Crystal, Space group, Case, Method, Remark, Work function [eV]
rhombohedral NbTiC, "R3m, rhombohedral", "(11-20) slab, thickness t = 7.7 Å", HSE06, -, 3.1
monoclinic Fe2La2P2N, "C2/m, monoclinic", "(1 1 0) slab, thickness t = 6.9 Å", PBEsol, -, 2.3
tetragonal MnMgGe, "P4/nmm, tetragonal", "(1 0 0) slab, thickness t = 9.6 Å", PBEsol, -, 4.3
orthorhombic NiZrSi, "Imm2, orthorhombic", "(1 0 0) slab, thickness t = 3.9 Å", MS1, -, 4.2
tetragonal Ga4Ba, "I4/mmm, tetragonal", "(1 0 0) slab, thickness t = 13.6 Å", PBEsol, -, 3.6
Zn6Ag3Au2, -, "(001) surface slab, film thickness ~10 Å, plane indexed on the ordered lattice, Hg replacing the outermost Au atoms", HSE06, -, 4.4
rhombohedral NiFe2Mn, "R-3m, rhombohedral", "(11-20) slab, thickness t = 3.6 Å", HISS, doubtful, 3.7
rock salt ruthenium monohydride, -, "(1 1 0) slab, thickness t = 7.0 Å", HSE06, -, 4.4
orthorhombic In2Y3La, "Pmc21, orthorhombic", "(1 1 0) slab, thickness t = 4.7 Å", BEEF-vdW, -, 3.5
orthorhombic Ni3K2Se4, "Fddd, orthorhombic", "(0 1 0) slab, thickness t = 10.4 Å", HSE06, -, 4.2
InAu4Sc2Mg, -, "(11-20) surface slab, ~12 Å thick ({110} of the parent cubic lattice), outermost In replaced by Ga", optPBE-vdW, -, 4.1
triclinic GaAuTe3, "P-1, triclinic", "(1 1 0) slab, thickness t = 13.3 Å", r2SCAN, -, 5.2
TlVF2, -, "(11-20) surface slab, film thickness ~10 Å, plane indexed on the ordered lattice", WC, -, 2.8
ZnAgHf, -, "(11-20) surface slab, roughly 9 Å in thickness, outermost Ag sites occupied by In", HSE06, doubtful, 4.4
orthorhombic AlCr5, "Cmmm, orthorhombic", "(0 1 0) slab, thickness t = 12.1 Å", r2SCAN, doubtful, 4.7
tetragonal Pd2ThGe2, "I4/mmm, tetragonal", "(1 0 0) slab, thickness t = 8.5 Å", MS-PBEl, -, 4.1
monoclinic Sn4CuAu2, "C2/m, monoclinic", "(0 0 1) slab, thickness t = 17.6 Å", rev-vdW-DF2, -, 4.5
tetragonal Ir2Ti2Ca, "I4/mmm, tetragonal", "(1 0 0) slab, thickness t = 8.4 Å", r²SCAN+SOC, -, 3.5
monoclinic Ga2AgPd8, "C2/m, monoclinic", "(1 1 0) slab, thickness t = 7.6 Å", r2SCAN, -, 4.6
VSe5, -, free-standing 2D crystal, HISS, doubtful: this k-mesh is coarse for a metal, 4.5
trigonal PtPdSb2, "P-3m1, trigonal", "(10-10) slab, thickness t = 10.7 Å", rev-vdW-DF2, -, 4.6
tetragonal yttrium dicarbide, "I4/mmm, tetragonal", "(0 0 1) slab, thickness t = 15.4 Å", r2SCAN, -, 4.2
hexagonal PbZr2C, "P63/mmc, hexagonal", "(11-20) slab, thickness t = 5.1 Å", PBEsol, -, 3.3
CoPt2Ni, R-3m, "(11-20) surface, 6.7 Å film", PBEsol, -, 4.9
tetragonal Nb4HfN5, "I4/m, tetragonal", "(1 0 0) slab, thickness t = 14.1 Å", rev-vdW-DF2, -, 3.6
monoclinic In4BaSb2, "C2/m, monoclinic", "(0 1 0) slab, thickness t = 5.1 Å", HSE06, doubtful, 3.8
hexagonal CoTa, "P63/mmc, hexagonal", "(10-10) slab, thickness t = 12.9 Å", PBEsol, -, 4.5
monoclinic Zr2Sc6O, "C2/m, monoclinic", "(1 0 0) slab, thickness t = 17.4 Å", HSE06, -, 3.4
monoclinic InPd2Sb, "P21/c, monoclinic", "(1 0 0) slab, thickness t = 7.9 Å", vdW-DF3-opt1, -, 4.5
orthorhombic AgSr4, "Fdd2, orthorhombic", "(0 1 0) slab, thickness t = 11.3 Å", PBEsol, -, 2.6
Hf2CoN2, I4/mmm, "(001) surface, 17.4 Å film", rMS-RPBEl, "doubtful: the cells may be in different spin or electronic states, so their differences needn't come from the stated change", 2.4
Nb4VGa3, I4/mcm, "(101) surface, 11.1 Å film", HSE06, -, 3.9